DFT results

- surface reaction CH3OH(ad) → CH3O(ad) + H(ad) on ethylbenzene-modified Mo(321) (1.2 molecules nm⁻²), 1.67 nm² cell, PhEt: ethylbenzene: harmonic transition-state theory on optB88-vdW//rev-vdW-DF2 (remark: the same calculation in rev-vdW-DF2 missed its lab check on clean surfaces' barriers; any barrier to entering the layer is left out) log10 of the reactive uptake coefficient at 300 °C, excluding site blocking by the layer 0.0